Calculated properties

[PBEsol on HSE06 geometries] Si, Au-Sb pair (Au_Si–Sb_Si), charge 0, spin 1, about C3v symmetry, nucleus: Si with 4 Si at 2.34 to 2.36 Å, 5.85 Å from the atom with the most spin, mean of 3 alike (remark: the ground state is unsure): integrated spin magnetization in the atom's Voronoi volume = 0.020 electrons
[HSE06 on r²SCAN geometries] amorphous In-Zn-O with In:Zn = 1:5, O atom (bonded to 4 Zn; 3.02 Å from the defect) at an O vacancy (charge 0; the missing O was bonded to 4 Zn; nearest metals Zn at 1.6 Å, Zn at 1.7 Å, Zn at 1.8 Å, Zn at 2.5 Å and In at 3.0 Å) (remark: such values missed their lab check; a learned potential made the glass; it may ionize in a larger cell): ¹⁷O quadrupolar coupling constant C_Q = 1.64 MHz
[DD-PBE0 on HSE06 geometries] HfZrO4 (space group Pc), Mg on Hf's site next to Sr on Hf's site, polar orthorhombic phase, Hf and Zr in alternate (001) planes, charge -1, spin 1/2, about C1 symmetry, nucleus: O with 2 Zr at 2.11 to 2.22 Å, 1 Hf at 2.18 Å, 1 Mg at 2.24 Å and 1 O at 2.40 Å, 3.14 Å from the atom with the most spin (remark: this charge is never the stable one; the sign means little, as η is near 1): oxygen-17 quadrupole coupling constant (QCC) = -1.15 MHz
[r2SCAN meta-GGA] amorphous In-Zn-O with In:Zn = 1:2, O atom (bonded to 1 In and 3 Zn; 3.52 Å from the defect) at an O vacancy (charge +2; the missing O was bonded to 5 Zn; nearest metals Zn at 2.0 Å, Zn at 2.1 Å, Zn at 2.1 Å, Zn at 2.5 Å and Zn at 2.5 Å) (remark: not checked against measurements; a learned potential made the glass; includes a lasting rearrangement of the glass; without the cell's charged background, about 0.2 eV higher per unit of positive charge; with the core hole its sign may differ): O 1s binding energy shift without final-state effects, relative to the O average in the defect-free film = -0.51 eV, initial-state chemical shift of the O 1s XPS binding energy from the same atom's defect-free value = -0.44 eV
[RPBE] Cu₃Sn (space group Pmmn), D0a structure, axes b < c < a, in shear on (010) along [001], other stresses relaxed (remark: not checked against measurements): shear strain (engineering) at peak stress = 12.1 %
[PBEsol on HSE06 geometries] monoclinic HfO₂, Ba-Ta pair (Ba_Hf–Ta_Hf), charge -2, spin 1/2, about C1 symmetry, nucleus: Ba with 7 O at 2.36 to 2.59 Å, part of the defect, 3.35 Å from the atom with the most spin: integrated spin magnetization in the atom's Voronoi volume = 0.002 electrons
[r²SCAN+rVV10//rev-vdW-DF2] Rh(acac)(CO)2 adsorbed on Rh(211) precovered with 4.5 Si per nm², 1.78 nm² cell, acac: acetylacetonate (remark: the same calculation in rev-vdW-DF2 missed its lab check on clean surfaces; an adsorbed state may be short-lived; the slab's lower magnetic state isn't used): shift in adsorption energy vs. the clean surface (positive if weaker) = 0.44 eV
[r²SCAN on HSE06 geometries] h-BN, O-O pair (O_N–O_N), at the measured lattice, charge +1, spin 1/2, about Cs symmetry, nucleus: O with 3 B at 1.45 to 1.56 Å, part of the defect, 1.56 Å from the atom with the most spin, mean of 2 alike: oxygen-17 quadrupole coupling constant (QCC) = 5.40 MHz, integrated spin magnetization in the atom's Voronoi volume = 0.052 electrons
[r²SCAN+rVV10] brookite TiO2 with 2 Mg for Ti and 2 O vacancies in 8 formula units, lowest arrangement found, stress-free, space group P-1 (remark: not checked against measurements; the brookite cell is partly reconstructed; the brookite cell's phonons weren't tested): mean bond distance around Ti = 1.913 Å, Ti-site ECoN = 5.1, mean bond distance around Mg = 2.011 Å, Mg-site ECoN = 4.6
[ωB97X-D3(BJ)] transition state of the gas-phase ligand exchange Pt(CH3)3Cp + AlCl3 → Pt(CH3)2CpCl + Al(CH3)Cl2, singlet path: absolute value of the imaginary frequency = 140 cm^-1, total Hirshfeld charge of the reactant 1 fragment = 0.47 e
[HSE06-D3(BJ)//r²SCAN+rVV10] ZnF₂(110) with an extra ZnF₂ formula unit, reaction Zn(OCH3)2* → Zn(OCH3)2(g) at the added Zn atom (originally bonded to 5 F), 1.65 nm² cell (remark: not checked against measurements): energy change on desorption of the etch product = 2.70 eV
[DD-PBE0 on r²SCAN geometries] tungsten interstitial in amorphous Ta₃N₅, mean over cells' lowest sites (remark: not checked against measurements; a learned potential made the glass; charge or spin leaves the guest in some cells; an electronic state is unsure): ε(4+/2+) − Ev = 1.50 eV
[rev-vdW-DF2] reaction Ni(iPr-dad)2* → Ni(iPr-dad)* + iPr-dad* on Ni/Si-terminated NiSi(111) precovered with 2.6 Si per nm², 1.54 nm² cell, iPr-dad: 1,4-diisopropyl-1,4-diazabutadiene (remark: this method missed its lab check on clean surfaces' barriers; the saddle has no imaginary mode on a rigid slab; the surface itself rearranges; the clean surface's value is doubtful; DFT didn't follow the whole path; it binds differently on the clean surface): ΔΔE_TS (covered − clean, each vs. gas phase) = 0.26 eV
[r²SCAN on r²SCAN+rVV10 geometries] bare AlN(10-10), surface Al atom (bonded to 3 N, and to F of the adsorbate; 0.1 Å below the adsorbate-free surface's top heavy atom) beside reacted hexafluoroacetylacetone (enol) (split into C5H2F5O2 (on Al and N) and F (on Al)), coverage 1.08 per nm² (remark: other products may be lower): net Bader charge of the aluminum atom in the ground state = 2.40 e, atoms-in-molecules (AIM) charge on Al with the core vacancy present and its charge counted = 2.66 e
[r²SCAN with HSE06 band edges] InAl3P4 (space group P-43m), Bi on P's site, an ordered alloy: highest thermodynamically stable charge state = 1 e, lowest charge state that is stable = 0.00 e
[HSE06 on r²SCAN geometries] amorphous In-Ga-Zn oxide (In:Ga:Zn = 5:1:6), O atom (bonded to 2 In and 1 Zn; 2.76 Å from the defect) at an O vacancy with one H 2.5 Å away (charge -1; as H on metal; the missing O was bonded to 3 In; the metals nearest to the vacant site are In at 1.9 Å, In at 2.2 Å, In at 2.4 Å, In at 2.5 Å and Ga at 3.6 Å) (remark: such values missed their lab check; a learned potential made the glass; it may ionize in a larger cell; metals trap two of the electrons, and in HSE06 such forms are almost never as stable as charge +1; includes a lasting rearrangement of the glass): ¹⁷O quadrupolar coupling constant C_Q = 5.54 MHz
[r²SCAN on r²SCAN+rVV10 geometries] porous organosilicate glass (SiCOH) with two methyl groups to three Si (modelled as Si27C18O45H54), reaction Si-CH3 + HBr → Si-Br + CH4 of one molecule with one Si-CH3 bond, mean over 3 typical bonds (remark: the same calculation in r2SCAN+rVV10 missed its lab check on reaction energies; the glass is a bond-switching model): net reaction energy (zero at infinitely separated molecule and glass, byproduct evolved as free gas, exothermic negative) = -0.97 eV
[r²SCAN+rVV10] pristine amorphous InGaZnO₄, band of the rock of CH3 bonded to Ga (mixed with the rock of CH3 bonded to Al; 2 modes per cell) at the reacting site before the step AlMe2* → AlMe* + Me* (earlier: AlMe3 monomer dissociates at its bond to Me), 1.2 nm² cell (remark: one small patch, and a learned potential made the glass): proportion of the band due to the named motion = 73 %
[rev-vdW-DF2//r²SCAN+rVV10] uncovered W(110) surface, reaction Ni(CO)4 → Ni(CO)3* + CO* (dissociative adsorption), 1.13 nm² cell (remark: r2SCAN+rVV10 missed its lab check on barriers; a lower path may exist): activation barrier from the adsorbed state = 0.20 eV, ETS − E(separated reactants) = -4.36 eV, Ea,rev = 0.13 eV
[transition-state theory on r²SCAN+rVV10] diamond(111) with H covering the rest of the surface, reaction BH2* → BH* + H* (decomposition of an adsorbed fragment; the group's H moves to a surface C atom that is two bonds from its site) at two neighbouring top atoms (C-BH2 and bare C), 0.88 nm² cell (remark: this method missed its lab check on barriers): barrier-crossing rate constant at 700 °C expressed as log10(k/s⁻¹) = 8.0, barrier-crossing rate constant at 900 °C expressed as log10(k/s⁻¹) = 8.8, barrier-crossing rate constant at 1100 °C expressed as log10(k/s⁻¹) = 9.4
[r2SCAN meta-GGA] P-4m2 GaAlAs₂ with 3.4×10²⁰ Be atoms/cm³ occupying 3.12% of the Al positions, ordered alloy, periodic array of neutral dopants, at the undoped r2SCAN lattice, no spin-orbit coupling (remark: not checked against measurements): EV − EF (undoped host with the same number of holes in jellium) = 0.121 eV
[PBE0-D3(BJ) on r²SCAN+rVV10 geometries] amorphous SiOCN (hydrogen content 11 at.%, cell composition Si₄₀O₄₀N₁₈C₁₀H₁₄), reaction Si-N + CH3OH → Si-OCH3 + H-N of one molecule with one Si-N bond, at one 1.75 Å bond picked for a low product, with the attacked Si bonded to 2 O and 2 N, and the leaving N to 3 Si at angles of 125° and 126° to the bond (remark: barely checked against measurements; the glass is a bond-switching model; probably about 0.2 eV too low, to judge by coupled cluster on molecules): TS energy (relative to the isolated molecule and bare glass) = 0.86 eV, ΔE‡ relative to the molecule's lowest minimum beside the bond = 1.63 eV
[transition-state theory on PBEsol with r²SCAN+rVV10's prefactor] lone Co ad-atom on Mg(0001) (remark: the same calculation in r2SCAN+rVV10 missed its lab check on barriers; only a scale, as the barrier is under 3 kT): site-to-site jump frequency per path along the easiest direction at 25 °C = 9.8e+11 s⁻¹, site-to-site jump frequency per path along the easiest direction at 100 °C = 1.2e+12 s⁻¹, site-to-site jump frequency per path along the easiest direction at 250 °C = 1.4e+12 s⁻¹, site-to-site jump frequency per path along the easiest direction at 400 °C = 1.6e+12 s⁻¹
[rev-vdW-DF2] the reaction RuO(cymene)* → Ru(cymene)* + O* on Ru(10-15) precovered with 8.9 O per nm², 1.69 nm² cell, cymene: p-cymene (remark: this method puts whole depositions too far uphill; the layer rearranges into a higher form than its reference, and a lower one may exist; the layer rearranges into a lower form than its reference; the layer has a lower arrangement that the search missed; the search may have missed a lower arrangement of the layer): reaction energy for separately adsorbed reactants and products = -0.89 eV